According to r²SCAN + spin-orbit coupling + Boltzmann transport with a constant relaxation time, LiAg [I4₁/amd] (cell and coordinates from the r²SCAN meta-GGA) (remark: the same calculation in r2SCAN missed its lab check on Hall coefficients for a constant mean free path; the lattice has imaginary phonons at 295 K in one or more functionals; the mean Hall coefficient's sign depends on the scattering that is assumed) has an ordinary low-field Hall coefficient RH for B ∥ a at 295 K (negative for electrons) of 0.186 ×10⁻¹⁰ m³/C, a RH (ordinary, B → 0, B ∥ c, T = 295 K, negative if electron-like) of 0.207 ×10⁻¹⁰ m³/C and a direction-averaged ordinary low-field Hall coefficient RH at 295 K (negative for electrons) of 0.193 ×10⁻¹⁰ m³/C.
According to LAK + Boltzmann transport with a constant relaxation time, CaIr₂B₂ [Fddd] (r²SCAN geometry, a < b < c setting) (remark: the same calculation in r2SCAN missed its lab check on Hall coefficients for a constant mean free path; the mean Hall coefficient's sign depends on the scattering that is assumed; so anisotropic that a polycrystal's value can lie far from the mean) has an ordinary low-field Hall coefficient RH for B ∥ a at 295 K (negative for electrons) of 8.84 ×10⁻¹⁰ m³/C, an ordinary Hall coefficient R0 at 295 K in a weak field parallel to b (negative for electron-like carriers) of -0.351 ×10⁻¹⁰ m³/C, a RH (ordinary, B → 0, B ∥ c, T = 295 K, negative if electron-like) of -12.8 ×10⁻¹⁰ m³/C and a direction-averaged ordinary low-field Hall coefficient RH at 295 K (negative for electrons) of -1.44 ×10⁻¹⁰ m³/C.
According to HSE06 + Boltzmann transport with a constant mean free path, NiAs-type RhBi (cell and coordinates from the r²SCAN meta-GGA) (remark: the same calculation in r2SCAN missed its lab check; the lattice has imaginary phonons at 295 K in one or more functionals; the mean Hall coefficient's sign depends on the scattering that is assumed) has an ordinary low-field Hall coefficient RH for B ∥ a at 295 K (negative for electrons) of 0.107 ×10⁻¹⁰ m³/C, a RH (ordinary, B → 0, B ∥ c, T = 295 K, negative if electron-like) of 0.528 ×10⁻¹⁰ m³/C and a direction-averaged ordinary low-field Hall coefficient RH at 295 K (negative for electrons) of 0.248 ×10⁻¹⁰ m³/C.
At the PBEsol + Boltzmann transport with a constant relaxation time level, SrAu₃Al₂ [Pnma] (relaxed using the r2SCAN functional, b the shortest axis and a the longest) (remark: the same calculation in r2SCAN missed its lab check on Hall coefficients for a constant mean free path; a component's sign depends on the scattering that is assumed) shows an ordinary low-field Hall coefficient RH for B ∥ a at 295 K (negative for electrons) of 0.826 ×10⁻¹⁰ m³/C, an ordinary Hall coefficient R0 at 295 K in a weak field parallel to b (negative for electron-like carriers) of -6.80 ×10⁻¹⁰ m³/C, a RH (ordinary, B → 0, B ∥ c, T = 295 K, negative if electron-like) of -3.96 ×10⁻¹⁰ m³/C and a direction-averaged ordinary low-field Hall coefficient RH at 295 K (negative for electrons) of -3.31 ×10⁻¹⁰ m³/C.